Calculated properties

| Compound | Space group | System | Theory | Remark | CBM effective mass [m₀] | lab value |
|---|---|---|---|---|---|---|
| ordered AgAl0.5Ga0.5Se2 | I-4, tetragonal | - | r2SCAN | - | 0.13 | - |
| MnZrO4 | P2_1/c, monoclinic | - | PBEsol | doubtful | 0.65 | - |
| Sb2TeO6 | Cmce, orthorhombic | - | PBEsol | - | 0.40 | - |
| C5H12N2S | P2_1/c, monoclinic | at 0.5 GPa | HSE06+D3(BJ) | doubtful: the cell isn't fully relaxed | 3.05 | - |
| NiRuTi2Sb2 | I-42d, tetragonal | - | BLYP | - | 1.04 | - |
| Li2SiWO6 | R3, rhombohedral | - | LDA | - | 1.34 | - |
| ordered Hf0.5Zr0.5Mo2O8 | C2, monoclinic | ε_biax = +1% in the (001) plane | AM05 | - | 1.59 | - |
| VS2H | R3m | +3% uniaxial strain along [1-100], other dimensions held | r2SCAN-L | doubtful | 1.71 | - |
| AuSr2AsO6 | C2/m, monoclinic | - | PBEsol | doubtful | 3.52 | - |
| ordered Al0.8In0.2P0.4Sb0.6 | Imm2, orthorhombic | - | PBEsol | - | 0.39 | - |
| Na2SnCl4 | Cmmm | on the lattice of Na2SnBr4 | r2SCAN | doubtful | 0.80 | - |
| C10H8N2 | P21/c | at 4.5 GPa | rVV10 | - | 3.32 | - |
| Ti2ZrBaO7 | C2, monoclinic | - | HSE06 | - | 1.84 | - |
| GeCl3F3Si | C2/m, monoclinic | at 1 GPa | LDA | - | 0.95 | - |
| Zn6Hg2S6TeSe | Imm2 | +1.6% biaxial strain in the (001) plane, other dimensions held | PBEsol | - | 0.08 | - |
| BaSrAu2S2H2 | P4mm | - | TM | - | 0.26 | - |
| CdAsP | C2, monoclinic | - | r2SCAN | - | 0.28 | - |
| LuSF | R-3m, rhombohedral | shear strain of +1.12% between the [0001] and [11-20] directions | HSE06 | doubtful | 0.53 | - |
| ordered Hf0.5Zr0.5S1.75Se0.25 | P3m1, trigonal | - | mTASK | - | 0.71 | - |
| Ga2LaAg3O6 | C2/m, monoclinic | uniaxially strained by +2% along [100] | MGGAC | - | 0.42 | - |
| BaSr2Mg3O6 | C2 | +3% shear strain between [100] and [010] | HSE12s | - | 0.43 | - |
| BeMg3S2Te2 | R3m | - | SG4 | - | 0.24 | - |
| monoclinic WO3 | P2_1/c, monoclinic | shear strain of +4.5% between the [010] and [001] directions | r2SCAN | - | 0.52 | unstrained WO3 (P21/c): electron mass = 0.9 m_e (298 K, approximate value) |
| EuI2 | Pnma, orthorhombic | - | r2SCAN | - | 0.72 | - |